Calculated properties

the perovskite OsCaO₃(001) surface was studied in DFT-r2SCAN, where its surface energy γ equals 1.42 J/m^2.

Within r2SCAN+U, Y2MgNiO6 [P21/c] is found to have a calculated minimum direct band gap of 2.04 eV.

NaCu2Ga3 [P4/nmm] was studied in r2SCAN+rVV10, where its shear modulus equals 15 GPa and its Young's modulus (Y) equals 38 GPa.

the rubidium palladium antimonide RbPd₂Sb₂ [C2/m, no. 12] was studied in r2SCAN+rVV10, where its formation energy from the elements equals -0.51 eV per atom.

Within DFT-r2SCAN, the indium gallium nitride In₅Ga₃N₈ [P4̄, no. 81] is found to have a shear modulus of 72 GPa and a Young's modulus (Y) of 187 GPa.

Within DFT-r2SCAN, the (210) surface of FeCo2Si3 [P212121] is found to have a work function Φ of 4.99 eV.

Within DFT-r2SCAN, the lanthanum scandium aluminum oxide La₂ScAlO₆ [P2₁/c, no. 14] is found to have a calculated bandgap energy of 4.83 eV.

the indium aluminum sulfide InAlS₃ [Cc, no. 9] was studied in DFT-HSE06, where its calculated bandgap energy equals 2.82 eV.

Within r2SCAN+rVV10, Ag₂RaSiSe₄ [I222, no. 23] (elements: metals) (remark: another defect is cheaper) is found to have a minimum anti-site pair energy of 1.29 eV.

Within DFT-r2SCAN, GdMnHf16(CN2)9N18 [P3] (remark: the magnetic order is undecided) is found to have a net magnetic moment μ of 0.08 μ_B/atom.

Within r2SCAN+rVV10, the (210) surface of TiSb2 [Pnma] is found to have a work function Φ of 4.46 eV.

the D022 Al₃V(112) surface was studied in r2SCAN+rVV10, where its surface energy γ equals 1.90 J/m^2.